DFT results

1. Sr2NiPdAl4 (Amm2, #38): r2SCAN interband contribution to ε_2 at 3 eV 10, interband contribution to ε_2 at 5 eV 4.6
2. Cs2BaCd2O4 (C2/m, #12): r2SCAN average Bader volume of Cs 36.0 Å3, average Bader volume of Ba 24.2 Å3, average Bader volume of Cd 20.3 Å3, average Bader volume of O 16.6 Å3
3. Tl2MnSiSe4 (I-42m, #121): r²SCAN+rVV10 electron effective mass in the ab plane 0.44 m0, electron effective mass along the c axis 0.23 m0
4. CsTm5Te8 (C2/m, #12): r²SCAN+rVV10 volume 35.0 Å^3/atom
5. Gd5C6Cl3 (C2/m): r2SCAN saturation magnetisation μ_0M_s 0.005 T, spin polarization at the Fermi level -1 %
6. LaMg7Ag5 (Imm2, #44): r2SCAN La 5d electron count per atom (filled states) 3.0, La 5d-band center vs. E_F (occupied states) -1.35 eV, La 4f electron count per atom (filled states) 0.1, La 4f-band center vs. E_F (occupied states) -1.38 eV, Ag 4d electron count per atom (filled states) 9.9, Ag 4d-band center vs. E_F (occupied states) -5.12 eV
7. Ir3Ge2P2 (P21/c): r2SCAN interband contribution to ε_2 at 3 eV 15, interband contribution to ε_2 at 5 eV 12
8. TlPdPaS3 (Cmcm, #63): r2SCAN r2SCAN band gap without spin-orbit coupling 0.67 eV